{"compound": "tetragonal V2MoCo", "space_group": "P4/mmm", "method": "DFT-r2SCAN", "ε_2^inter(3 eV)": 26, "ε_2^inter(5 eV)": 10}
{"compound": "monoclinic N2S3O2", "space_group": "C2/c", "method": "r2SCAN+rVV10", "m_e* (4° from [001]) [m_0]": 2.9, "m_e* along b [m_0]": 4.0, "effective electron mass at 4° to the a* axis [m_0]": 7.1}
{"compound": "rhombohedral CuPO3", "space_group": "R-3", "method": "DFT-r2SCAN", "⟨V_Bader⟩(Cu) [Å³]": 16.4, "⟨V_Bader⟩(P) [Å³]": 2.9, "⟨V_Bader⟩(O) [Å³]": 16.5}
{"compound": "orthorhombic V6WMo2", "space_group": "Fmmm", "method": "DFT-r2SCAN", "stiffness coefficient c44 [GPa]": 89.5, "stiffness coefficient c55 [GPa]": 57.2, "stiffness coefficient c66 [GPa]": 59.8}